First-principles data

We ran HSE06 on r2SCAN+rVV10 geometries on AlN, layered hexagonal, buckling suppressed by constraint, Sc dopant on 50% of cation sites (on a wurtzite-phase (0001) template at -2% epitaxial strain, single quasirandom Al<sub>24</sub>Sc<sub>24</sub>N<sub>48</sub> supercell) (remark: this method missed its lab check) and found that its theoretical VBM–CBM gap (counting any defect levels) is 2.00 eV.

When wurtzite-structure ZnO ((0001) film, biaxial in-plane strain of -1%) is calculated with DFT (r2SCAN) (remark: the same calculation in HSE06 missed its lab check), the theoretical VBM–CBM gap is 1.25 eV.

When the polar Pca2₁ phase of ZrO<sub>2</sub> with 6.25 cat.% Ti (zero pressure, single Zr<sub>30</sub>Ti<sub>2</sub>O<sub>64</sub> SQS realization, uniform (no nucleation or domain walls) switching via Pbcm with through-plane O displacement past the cations) is calculated with HSE06 on r2SCAN+rVV10 geometries, the theoretical VBM–CBM gap (at the transition state) is 4.78 eV.

When wurtzite GaN alloyed with Ca and Ta at 16.7% and 8.33% of the cation sites, respectively (fully relaxed Ga<sub>36</sub>Ca<sub>8</sub>Ta<sub>4</sub>N<sub>48</sub> supercell, one special quasi-random structure) is calculated with hybrid DFT (HSE06) (remark: this method missed its lab check), the theoretical VBM–CBM gap (counting any defect levels) is 2.55 eV.

We ran HSE06 on r2SCAN+rVV10 geometries on TiO<sub>2</sub> in the rutile structure with La on 2 of the Ti sites and 1 O site left vacant in 8 formula units ((001) epilayer, 0% biaxial strain, most stable atomic arrangement identified, sp. gr. P1) (remark: not checked against measurements; the rutile cell is partly reconstructed) and found that its theoretical VBM–CBM gap is 4.32 eV.

We ran r2SCAN+rVV10 on wurtzite AlP, 180° domain wall, (10-10) wall plane (zigzag IDB*, +3% biaxial strain in the c-plane) (remark: not checked against measurements; small changes of the gap are unreliable) and found that its theoretical VBM–CBM gap (of a single domain, on the supercell's k-mesh) is 2.02 eV, its theoretical VBM–CBM gap (with the walls, on the supercell's k-mesh) is 1.93 eV, its valence band maximum relative to that of a single domain is 0.07 eV and its conduction band edge relative to a single domain's is -0.02 eV.

We ran DFT (LDA) on polar orthorhombic Hf<sub>0.5</sub>Zr<sub>0.5</sub>O<sub>2</sub> (space group 29) with cation-site Bi at 18.8% and compensating O vacancies on 4.69% of the O sublattice (fully relaxed Hf<sub>13</sub>Zr<sub>13</sub>Bi<sub>6</sub>O<sub>61</sub> supercell, one special quasi-random structure) (remark: not checked against measurements) and found that its theoretical VBM–CBM gap (counting any defect levels) is 2.72 eV.

We ran HSE06 on r2SCAN+rVV10 geometries on zincblende Al<sub>0.75</sub>Sc<sub>0.25</sub>N with 2.08% of the cations replaced by Zn and 2.08% of the anions by O (fully relaxed Al<sub>35</sub>Sc<sub>12</sub>ZnN<sub>47</sub>O supercell, one special quasi-random structure) (remark: this method missed its lab check) and found that its theoretical VBM–CBM gap (counting any defect levels) is 3.95 eV.

We ran HSE06 on r2SCAN+rVV10 geometries on non-polar orthorhombic (Pbcn) HfO2 with Sc on 12.5% of the cation sites and Ta on 12.5% of the cation sites (stress-free, one quasi-random Hf24Sc4Ta4O64 cell) (remark: not checked against measurements) and found that its theoretical VBM–CBM gap (counting any defect levels) is 5.78 eV.

When Zn-doped tetragonal (P42/nmc) Hf<sub>0.5</sub>Zr<sub>0.5</sub>O<sub>2</sub> with Zn on 3.12% of cation sites and compensating vacancies on 1.56% of O sites (Zr<sub>16</sub>Hf<sub>15</sub>ZnO<sub>63</sub> SQS supercell, one configuration, matched to the polar phase's (001) plane at 0% biaxial strain, own lowest-energy orientation) is calculated with HSE06 on r2SCAN+rVV10 geometries (remark: not checked against measurements), the theoretical VBM–CBM gap (counting any defect levels) is 5.66 eV.

We ran HSE06 on r2SCAN+rVV10 geometries on Al<sub>0.67</sub>Sc<sub>0.33</sub>N, layered hexagonal, buckling suppressed by constraint, Y dopant on 8.33% of cation sites (fully relaxed Al<sub>28</sub>Sc<sub>16</sub>Y<sub>4</sub>N<sub>48</sub> supercell, one special quasi-random structure) (remark: this method missed its lab check) and found that its theoretical VBM–CBM gap (counting any defect levels) is 2.35 eV.

We ran DFT (PBEsol) on monoclinic P21/c HfO<sub>2</sub> with 6.25% cation-site Al doping and 1.56% of O sites vacant for charge compensation (Hf<sub>30</sub>Al<sub>2</sub>O<sub>63</sub> SQS supercell, one configuration, matched to the polar phase's (001) plane at -1% biaxial strain, own lowest-energy orientation) (remark: not checked against measurements) and found that its theoretical VBM–CBM gap (counting any defect levels) is 3.97 eV.